Simulation summary

transition-state theory on r²SCAN+rVV10 run on amorphous TiO2, reaction Ti-O + H2O → Ti-OH + H-O of one molecule with one Ti-O bond, at one 1.77 Å bond picked as typical, with the attacked Ti bonded to 6 O, and the leaving O to 2 Ti at an angle of 155° to the bond (remark: not checked against measurements; a learned potential made the glass; other bonds change too; may be several orders of magnitude too high; the search is unsure in glasses with a metal; rough, as the saddle's unstable mode wasn't resolved; the attacked bond doesn't fully break; no tunnelling or back reaction) finished: log10 of the reaction rate per bond in s⁻¹ at 25 °C, in equilibrium with the gas at 1 bar = -13.2
rev-vdW-DF2//r²SCAN+rVV10 run on clean Cu(111) surface, reaction Hf(OiPr)4 → C12H27HfO4* + H* (by C-H scission; Hf(OiPr)4 = tetraisopropoxohafnium) at a full inhibitor layer of aniline (bound by aniline → C6H6N* + ½ H2; 5.4 per nm²), 1.48 nm² cell (remark: not checked against measurements; a higher saddle may lie on the way; a surface atom is drawn up, over an unknown barrier; an unconfirmed saddle; the inhibitors move aside, over an unknown barrier) finished: transition-state energy relative to the separated reactants = 1.83 eV, Ea from the adsorbed state = 2.56 eV, TS energy on the inhibited surface relative to that on the uninhibited surface, each at its best site = 2.23 eV
LDA on r²SCAN+rVV10 geometries run on vacuum-separated ZrO2 (001) slab containing 12 cation planes and constructed from the tetragonal structure (space group P42/nmc), indexed on a 3.6 × 3.6 × 5.2 Å cell, bare (remark: not checked against measurements) finished: surface energy σ (mean of both faces) = 1.68 J/m2, excess energy over the monoclinic bulk crystal (space group P21/c) = 280.3 meV per cation, polymorph energy of the bulk from which the slab was cut, measured from the monoclinic (P21/c) bulk = 54.7 meV per cation, size of the vacuum-level shift from one face to the other = 0.00 eV
r²SCAN+rVV10 run on Si(111) whose top-layer Si atoms each carry one H, etch step (*Si)GeH2(OH) + HF(g) → *SiH + GeH2F(OH)(g) (HF breaking the last Ge-Si back bond), 1.15 nm² cell finished: ΔZPE of activation from the adsorbed state = -0.15 eV, ZPE correction to the transition-state energy (vs. separated reactants) = -0.06 eV, ΔZPE of adsorption before reaction = 0.09 eV, zero-point energy correction to the reaction energy, from separated reactants to separated products = 0.00 eV